When a neutral Pt-on-Se antisite (next to 2 Pt and 1 Te) in a sheet of PtTeSe4 (36-atom cell) is calculated with HSEsol (remark: doubtful), the ionization potential is 5.5 eV.